Computed values

Crystal  Case  Method  Remark  E_th (thermochemical, 0 K) [eV]
gas-phase dissociative ionization e⁻ + Rh(Me-amd)(C2H4)2 → Rh(Me-amd)(C2H4) + C2H4⁺ + 2 e⁻  Me-amd: N,N'-dimethylacetamidinato  r2SCAN-D4//ωB97X-D3(BJ)  not checked against measurements  11.95
electron-impact dissociative attachment of TeOF2 gas forming TeOF and F⁻  -  CCSD(T)//ωB97X-D3(BJ)  not checked against measurements  0.87